Calculated properties

monoclinic HfO2 [P21/c], C on O's site next to Y on Hf's site, charge +2, spin 1/2, on the O site with 3 Hf at a mean 2.08 Å, about C1 symmetry, nucleus: Hf with 6 O at 2.03 to 2.28 Å and 1 C at 2.52 Å, 2.52 Å from the atom with the most spin | HSE06 (remark: the isotropic part lacks core polarization) | ¹⁷⁷Hf HFC principal value A_ii (lowest in magnitude) 55.6 MHz | intermediate-magnitude principal value of the ¹⁷⁷Hf hyperfine tensor 55.6 MHz | largest-magnitude principal value of the ¹⁷⁷Hf hyperfine tensor 75.3 MHz
cubic O3Y2, F dopant on an O site next to a Zr dopant on an Y site, charge +1, spin 1/2, on the Y site with 6 O at a mean 2.28 Å, about C1 symmetry, nucleus: Y with 6 O at 2.25 to 2.34 Å, 3.48 Å from the atom with the most spin | r2SCAN on HSE06 geometries | spin density integrated over the atom's Voronoi cell 0.004 electrons
amorphous InGaZnO4 with 6.9 OH per nm², band of the antisymmetric W-F stretch of F bonded to W (mixed with the W-O stretch of OH bonded to Ga and W; the lower in wavenumber of 2 such; one mode per cell) at the reacting site before the step O-WF5* + H2O → O-WF4(OH)* + HF (earlier: WF6 binds at O-H and loses F as HF), 1.2 nm² cell | r2SCAN+rVV10 (remark: such values missed their lab check in r2SCAN+rVV10; one small patch, and a learned potential made the glass; less sure, as it couples to atoms that were held) | harmonic frequency ω 545 cm⁻¹ | harmonic frequency with H replaced by D 543 cm⁻¹
m-O2Zr, Cl dopant on an O site next to a Ta dopant on a Zr site, charge +1, spin 1/2, on the O site with 3 Zr at a mean 2.09 Å, about C1 symmetry, nucleus: Ta with 6 O at 2.03 to 2.20 Å and 1 Cl at 2.37 Å, part of the defect and with the most spin | HSE06 | spin density integrated over the atom's Voronoi cell 0.638 electrons | s-projected spin magnetization within the atom's PAW sphere 0.078 electrons | atomic p spin population ρ_p (PAW sphere) 0.002 electrons | integrated d spin density inside the atomic PAW sphere 0.624 electrons | f-electron spin density integrated over the atomic PAW sphere 0.001 electrons
ordered AlSb0.125As0.875 [F-43m], Si interstitial, atomically ordered alloy | G₀W₀@r2SCAN + r2SCAN relaxation energies (remark: a lower state may be missing; a charge may not be stable; not converged with the cell's size; not checked against measurements) | (+1/+2) double donor level above the valence band 1.24 eV | (0/+1) donor level above the valence band 1.25 eV
gaseous Pt(CO)2(OH2), name: aquadicarbonylplatinum | G0W0@ωB97X-D3(BJ)//ωB97X-D3(BJ) (remark: not checked against measurements) | electron binding energy of occupied level 1, numbered downward from the highest with degenerate levels taken together 8.7 eV | electron binding energy of occupied level 2, numbered downward from the highest with degenerate levels taken together 9.0 eV | electron binding energy of occupied level 3, numbered downward from the highest with degenerate levels taken together 9.1 eV | electron binding energy of occupied level 4, numbered downward from the highest with degenerate levels taken together 10.0 eV | electron binding energy of occupied level 5, numbered downward from the highest with degenerate levels taken together 13.5 eV | electron binding energy of occupied level 6, numbered downward from the highest with degenerate levels taken together 15.0 eV
intact Si-N bond near the interface of nitrided SiO2 on Si(001), 1.5 Å into the amorphous SiO2 from interface 1, total charge 0, reaction: Si-N + NH3 → Si-NH2 + H-N | r2SCAN+rVV10 (remark: one path at one site in one model; the bonds that change differ from those named; not checked against measurements) | forward energy barrier 0.73 eV | reverse reaction barrier 0.24 eV | energy of the final state relative to the initial state 0.49 eV
reaction Ru(chd)(CO)3* → Ru(CO)3* + chd* on Ru(10-15) precovered with 5.9 CO per nm², 1.69 nm² cell, chd: 1,3-cyclohexadiene | harmonic transition-state theory on r2SCAN+rVV10//rev-vdW-DF2 (remark: the same calculation in rev-vdW-DF2 missed its lab check on clean surfaces' barriers; the barrier may be far too high, as the path may not begin at the reactant's lowest pose; any barrier to entering the layer is left out; may be too fast, as any rise to the separated fragments isn't counted; DFT didn't follow the whole path) | base-10 logarithm of the reaction probability per incident gas molecule at 300 °C, if not blocked by the layer 0.0
IrAl [Pm-3m], randomly placed Si atoms on Al sites, 2.8 per 100 lattice sites, or 6% of the Al sites | LDA on PBEsol geometries | electronic density of states at the Fermi energy, N(E_F) 0.39 states/(eV atom)
Cr monomer at an A step (square microfacet) on Al(111) | transition-state theory on PBEsol with r2SCAN+rVV10's prefactor (remark: the same calculation in r2SCAN+rVV10 missed its lab check on barriers) | Γ_edge per path for hops along the step foot at 25 °C 430000 s⁻¹ | Γ_edge per path for hops along the step foot at 100 °C 1.1e+07 s⁻¹ | Γ_edge per path for hops along the step foot at 250 °C 4.3e+08 s⁻¹ | Γ_edge per path for hops along the step foot at 400 °C 3.3e+09 s⁻¹
ZB AsGa, N dopant on an As site next to a Zn dopant on a Ga site, lowest formation energy configuration for each q | HSE06 | relaxation volume in charge state -1 with the Fermi level at the valence band maximum -30.3 Å³ | relaxation volume for q = -1, E_F at the CBM -49.2 Å³ | linear strain dependence of the formation energy under in-plane biaxial tension on (001), defect charge -1, Fermi level pinned at the valence band edge 157 meV/% | rate of change of the formation energy with uniaxial-stress tensile strain along [110], q = -1, Fermi energy at the valence band edge, lowest value over orientations 72 meV/% | formation energy change per unit tensile strain under [110] uniaxial stress, highest value over orientations, q = -1, E_F at the valence band maximum 82 meV/%
amorphous In-Ga-O with In:Ga = 2:1, O atom (bonded to 3 In; 3.89 Å from the defect) at interstitial H (charge -1; as a hydroxyl; nearest metals In at 2.8 Å, In at 2.8 Å, In at 3.0 Å, In at 3.0 Å and In at 3.2 Å) | r²SCAN (remark: not checked against measurements; a learned potential made the glass; metals trap two of the electrons, and in HSE06 such forms are almost never as stable as charge +1; includes a lasting rearrangement of the glass; without the cell's charged background, about 0.2 eV higher per unit of positive charge; with the core hole its sign may differ) | O 1s binding energy shift without final-state effects, relative to the O average in the defect-free film -0.41 eV | initial-state O 1s core-level binding energy shift relative to the same atom in the defect-free structure -0.12 eV